Computed values

Formula, Space group, System, Method, Remark, Result
β-Si₃N₄ (0001) with surface densities of 6.0 nm⁻² for OH and 6.0 nm⁻² for NH, -, "N atom (in C8H25N4Zr; bonded to H, 2 C and Zr) of reacted Zr(NMe2)4 (turned into C8H25N4Zr (with H from the slab, on O)), coverage 0.67 per nm²", PBEsol ΔSCF on r2SCAN+rVV10 geometries, "not checked against measurements; the surface is metastable, as it has a lower form; other products may be lower", change in N 1s binding energy from that of N bonded to 2 C and Zr in tetrakis(dimethylamino)zirconium vapour 2.86 eV
Ag substituting for one Ti atom at a depth of 5.1 Å in Si/Ti-terminated Ti₅Si₃(0001), -, -, RPBE on rescaled rev-vdW-DF2 geometries, the same calculation in rev-vdW-DF2 missed its lab check on pure metals; not fully relaxed, "ΔE_sub (Ag from Ag(s), Ti to Ti(s)) 1.85 eV"
BaF₂ (bulk), Fm-3m, etch reaction BaF2(s) + 2 C2H6(g) → Ba(C2H5)2(g) + 2 HF(g), RPBE//r2SCAN+rVV10, only r2SCAN+rVV10 has a lab check's verdict, overall reaction energy per removed atom 8.62 eV
splitting of HCOOH* into HCO* and OH* on the (0001) face of ruthenium with preadsorbed chlorine at 5.9 × 10¹⁴ cm⁻², -, 1.02 nm² cell, harmonic transition-state theory on rev-vdW-DF2, "this method missed its lab check on clean surfaces' barriers; the barrier may be too high, as the path starts above the reactants' lowest state; any barrier to entering the layer is left out", "common logarithm of the reaction probability per surface collision from the gas phase at 300 °C, layer blocking not included -5.3"
non-polar orthorhombic (Pbcn) Hf0.5Zr0.5O2 with S on 6.25% of the anion sites, -, "stress-free, one quasi-random Hf16Zr16O60S4 cell", DFT (PBEsol), not checked against measurements, shortest lattice parameter of the pseudocubic cell 5.049 Å; intermediate-length cell edge in the pseudocubic setting 5.225 Å; longest pseudocubic axis 5.676 Å
VC, No. 225, "Fᵢ diffusion, at rest F takes a site of C and pushes that atom out, under 1 bar each of HF and H2, as if the solution stayed dilute and no compound formed", RPBE + harmonic transition-state theory on rescaled r2SCAN geometries and vibrations, "not checked against measurements; run without spin, though r2SCAN would give the crystal moments; the small cell strains the saddle, raising its energy; a lower path may have been missed", log₁₀[Φ/(atoms m⁻¹ s⁻¹)] at 100 °C -67.5; log₁₀[Φ/(atoms m⁻¹ s⁻¹)] at 400 °C -28.9; log₁₀[Φ/(atoms m⁻¹ s⁻¹)] at 800 °C -11.0
B₄C, No. 8, Ptᵢ, r2SCAN with HSE06 band edges, a lower state may be missing; such peaks were too low in GaN, peak emission energy Eem for electron capture at charge +1 (if radiative) 2.47 eV
bond cleavage in adsorbed MoOI₂ yielding MoOI* + I* on the Mo/Si termination of tetragonal MoSi₂(110), -, -, harmonic transition-state theory on RPBE//rev-vdW-DF2, the saddle has no imaginary mode on a rigid slab, log10 of the forward rate constant in s⁻¹ at 200 °C 8.5; log10 of the forward rate constant in s⁻¹ at 300 °C 9.2; log10 of the forward rate constant in s⁻¹ at 400 °C 9.7; log10 of the backward rate constant in site⁻¹ s⁻¹ at 300 °C and unit coverages 9.0
"gallium zinc oxide (amorphous, 2 Ga per 1 Zn)", -, "O atom (bonded to 2 Ga and 1 Zn; 3.06 Å from the defect) at an O vacancy with one H 3.5 Å away (charge -1; as H on metal; the missing O was bonded to 2 Ga and 1 Zn; the metals nearest to the vacant site are Ga at 1.3 Å, Ga at 1.8 Å, Zn at 2.1 Å, Ga at 3.2 Å and Ga at 3.5 Å)", DFT (r2SCAN), "not checked against measurements; a learned potential made the glass; metals trap two of the electrons; without the cell's charged background, about 0.2 eV higher per unit of positive charge; with the core hole its sign may differ", "O 1s binding energy shift in the initial-state approximation, relative to the O mean in the pristine film 0.17 eV; O 1s BE shift (initial state only, same atom, defective minus pristine) -0.34 eV"
amorphous indium gallium zinc oxide with an atomic ratio of In:Ga:Zn = 1:1:4, -, "Ga atom (bonded to 4 O; 3.47 Å from the defect) at an O vacancy (charge 0; the missing O was bonded to 4 Zn; nearest metals Zn at 1.6 Å, Zn at 1.7 Å, Zn at 1.8 Å, Zn at 1.8 Å and Ga at 3.5 Å)", LAK on r2SCAN geometries, such values missed their lab check; a learned potential made the glass, ⁷¹Ga quadrupolar coupling constant C_Q -9.3 MHz
ordered In₀.₂₅Al₀.₇₅As, No. 215, "Ru_In, an ordered alloy, with the pure elements as reservoirs", rev-vdW-DF2 with HSE06 band edges, not checked against measurements, formation energy ΔEf with the Fermi level at the center of the bandgap 2.32 eV; defect charge state q (EF at midgap) 0.00 e
Ni₃Si, No. 221, "vacancy-mediated migration of beryllium, on Ni's site, paired with a vacancy of Ni", DFT (r2SCAN), -, "Bader charge on Be in the most stable configuration 1.55 e; m_Be, lowest-energy state 0 Bohr magnetons; ΔV_rel (ground state) -5.5 Å^3; shortest Be-Ni distance in the lowest-energy state 2.32 Å; shortest Be-Si distance in the lowest-energy state 2.52 Å"
"indium zinc oxide (amorphous, 1 In per 2 Zn)", -, "O atom (neighbours Zn at 1.94 Å (which has 4 O), In at 2.06 Å (5 O), In at 2.10 Å (6 O)), defect-free, quenched sample 2, 1 eV broadening, energy scale calibrated to ZnO's measured peak", r2SCAN with a full core hole, not checked against measurements; a learned potential made the glass, O K-edge absorption intensity at the top of peak 1 of 2 (as a cross section) 0.85 Mb; peak absorption cross section at the oxygen K edge (2nd peak out of 2) 0.85 Mb
the fourth transition state in the aqueous cleavage of the Si-Ge bond of SiH2(GeH3)-GeH3 (a cluster model of SiGe) by F⁻, -, "1 further explicit water, etchant at 1 mol/L, associative path; at this point: H transfer", B3LYP-D4/C-PCM, -, internuclear distance of the scissile Si–Ge bond to the leaving group 4.302 Å; imag. freq. (abs. value) 1329 cm^-1
"hydroxylated α-Al2O3(0001), with 15.3 bridging OH per nm²", -, "band of the Al-O stretch of OH bonded to two Al and Hf (mixed with the motion of the slab's own bonds; antisymmetric Al-O stretch of OH bonded to two Al; the lower in wavenumber of 2 such; one mode per cell) at the reacting site before the step O-H* + (O)2HfCl2* → (O)3HfCl* + HCl (earlier: HfCl4 binds at O-H and loses Cl as HCl, then the grafted group loses Cl as HCl to another O-H), 1.4 nm² cell", rev-vdW-DF2, -, mean bond distance of the stretching bonds 1.894 Å
bare InP(110), -, "surface In atom (bonded to 3 P, and to O of the adsorbate; 0.2 Å below the adsorbate-free surface's top heavy atom) beside the adsorbed product of the step H2O → OH* + H* (H2O dissociates at a bond to H), coverage 0.68 per nm²", r2SCAN on r2SCAN+rVV10 geometries, the product may have lower forms, "initial-state Bader charge of In (no core hole) 1.19 e; final-state partial charge on In from Bader analysis, including the charge of the core hole 1.41 e"
beta-Ga₂O₃, -, "V_O–C_O center, on the O site with 4 Ga neighbours at a mean 2.01 Å and the O site with 3 Ga neighbours at a mean 1.87 Å, net spin 1 μB at charge -1 and 0 μB at charge -2, in a metastable form at charge -1", hybrid DFT (HSE06), one charge is never the lowest (negative U), total mass-weighted distortion ΔQ (-1/-2) 2.37 amu^½ Å; maximum atomic displacement between charge states -1 and -2 0.15 Å
Y₂O₃ in the amorphous state, -, "reaction Y-O + NH3 → Y-NH2 + H-O of one molecule with one Y-O bond, mean over 3 typical bonds", r2SCAN on r2SCAN+rVV10 geometries, the same calculation in r2SCAN+rVV10 missed its lab check on reaction energies; a learned potential made the glass; the search is unsure in glasses with a metal; many such bonds gave no path; at some sites the attacked bond doesn't fully break; includes a settling of the glass itself; at some sites it includes a lasting rearrangement of the glass, reaction energy relative to the gas-phase molecule and the pristine glass (negative = exothermic) 1.16 eV
clean rutile SnO₂(110), -, "ordered monolayer of the sulfonic acid C18H38O3S (R-SO3H → RSO3* + H*, R = octadecyl, H* on a surface anion)", r2SCAN+rVV10 on rev-vdW-DF2 geometries, "this kind of calculation missed its lab check; sensitive to the slab's thickness; at one density or more, not every molecule is bonded to the surface", "molecular areal density of lowest energy per molecule (candidates 2.33, 3.11 and 4.66) 2.33 molecules/nm²"
bare W(110), -, "surface W atom (bonded to 10 W, and to Hf of the adsorbate; level with the adsorbate-free surface's top heavy atom; one of 2 alike) beside intact adsorbed HfCp(NMe2)3, coverage 0.88 per nm²", RPBE ΔSCF on r2SCAN+rVV10 geometries, "its lab check passed, but had no case like this; partly dissociated, with a bond stretched by over 18%", "W 4f7/2 BE (vs. EF, one-point calibration to experiment) 30.92 eV; binding energy offset of the tungsten 4f7/2 photoemission peak from the substrate's own peak -0.47 eV"
single Ga adatom on clean NiSi(010) (Pnma setting with b as the shortest axis), -, -, RPBE, "the same calculation in r2SCAN+rVV10 missed its lab check on metal adatoms; probably depends on the cell's size; the thin slab distorts; the surface is metastable, as it has a lower form", "Ead, free-atom reference (negative for exothermic adsorption) -3.039 eV"
reaction ScCp2Cl* → Sc(cyclo[CCHCHCHCH])CpCl* + H* on Al/Sc-terminated Al3Sc(111) precovered with 15.3 Al per nm², -, 2.03 nm² cell, RPBE//rev-vdW-DF2, the surface itself rearranges, saddle-point energy with respect to the gaseous reactant 1.06 eV
amorphous In-Ga oxide (In:Ga = 1:2), -, "H atom (of a hydroxyl; nearest O at 0.994 and 1.62 Å; its O has Ga at 1.91 Å (which has 4 O), Ga at 2.27 Å (6 O), In at 2.59 Å (6 O)) at an O vacancy holding two H (charge +2; as one H on metal and a hydroxyl; the missing O was bonded to 2 In and 1 Ga; nearest metals Ga at 1.9 Å, In at 2.3 Å, In at 2.4 Å, In at 3.4 Å and Ga at 3.5 Å)", HSE06 on r2SCAN geometries, "such values missed their lab check, which had only other elements; a learned potential made the glass; includes a lasting rearrangement of the glass", C_Q(²H) 0.207 MHz; EFG asymmetry parameter η 0.10
NH₂NH adsorbate on Rh(211) predosed with 1.7 hfac per square nanometre, -, "1.78 nm² cell, hfac: hexafluoroacetylacetonate", optB88-vdW//rev-vdW-DF2, "the same calculation in rev-vdW-DF2 missed its lab check on clean surfaces; the layer rearranges into a higher form than its reference, and a lower one may exist; the layer has a lower arrangement that the search missed; the search may have missed a lower arrangement of the layer; the clean surface's cell may differ in width", change in adsorption energy relative to the clean surface (positive = weaker binding) -0.14 eV
Cl/Ge(001)-(2×1), -, "neutral Se atom on Ge's site, 1.28 nm² cell", r2SCAN+rVV10, -, "average selenium–host bond length (selenium in the second atomic layer) 2.60 Å; mean Se–host bond length in the third atomic layer (between the dimer rows) 2.63 Å; d̄(Se–host), fourth layer, inter-row site 2.62 Å; mean bond length of Se to its host neighbors in the fourth layer below a dimer row 2.58 Å; mean Se-host bond distance (Se in the 6th atomic layer) 2.61 Å; mean selenium–host bond length in the ninth atomic layer 2.61 Å"
Mo, Im-3m, "Os on Mo's site at the ⟨100⟩ edge dislocation, Burgers vector ⟨100⟩, line along ⟨011⟩, glide plane (011), one defect per 8.9 Å of line", DFT (PBEsol), the same calculation in r2SCAN missed its lab check in other metals, binding energy to the dislocation (positive = attractive) 1.05 eV
aqueous OH⁻ attack on the Si-H bond of the H-rich nitride or polysilazane model cluster SiH(NH₂)₂-H, -, "3 further explicit waters, etchant at 1 mol/L, associative path", ωB97M-V/C-PCM//B3LYP-D4, this method missed its lab check; the change with temperature is unreliable, "log10 k (Eyring, per bond, k in s⁻¹, 80 °C, 1 M etchant) 2.1"
3C-SiC, -, "V_Si–N_C center, 3C polytype, charge -1, spin 1, about C3v symmetry, nucleus: Si with 4 C at 1.87 to 1.89 Å, 4.64 Å from the atom with the most spin, mean of 3 alike", r2SCAN on HSE06 geometries, the isotropic part lacks core polarization, isotropic part of the ²⁹Si hyperfine tensor -1.69 MHz; ²⁹Si anisotropic HFCC A_aniso (A∥ = A_iso + 2A_aniso) -0.37 MHz
gas-phase reaction Fe(CO)4(PF3) → Fe(CO)3(PF3) + CO, -, -, a collision-limit estimate on r2SCAN-D4//PBE0-D3(BJ), not checked against measurements, common logarithm of an upper bound on the high-pressure-limit rate constant in s⁻¹ at 200 °C -1.2; common logarithm of an upper bound on the high-pressure-limit rate constant in s⁻¹ at 300 °C 2.4
gaseous Mg(OiPr)2, -, name: diisopropoxomagnesium, ωB97X-D3(BJ), -, r(Mg-O) (center to ligand) 1.763 Å; ∠O–Mg–O 179 °
monoclinic HfO₂, -, "Er_Hf, charge -1, no free-carrier scattering, 1e20 defects/cm³, averaged over directions", r2SCAN + T-matrix and Boltzmann transport, this method missed its lab check on dopants that give free carriers; the defect's scattering is probably a little low; the host's anharmonic force constants fit less well than usual, lattice contribution to the thermal conductivity at 200 K 20.5 W/m·K; lattice contribution to the thermal conductivity at 400 K 9.28 W/m·K; lattice contribution to the thermal conductivity at 600 K 6.22 W/m·K
"indium gallium oxide (amorphous, 1 In per 1 Ga)", -, "In atom (neighbours O at 2.06, 2.10, 2.15, 2.17 and 2.29 Å; nearest metal Ga at 2.96 Å; 3.76 Å from the defect) at an O vacancy (charge +2; the missing O was bonded to 3 Ga; nearest metals Ga at 2.0 Å, Ga at 2.2 Å, Ga at 2.3 Å, Ga at 3.2 Å and In at 3.5 Å)", HSE06 on r2SCAN geometries, "such values missed their lab check, which had only other elements; a learned potential made the glass", quadrupole coupling constant C_Q of ¹¹⁵In 192 MHz; EFG asymmetry parameter η 0.89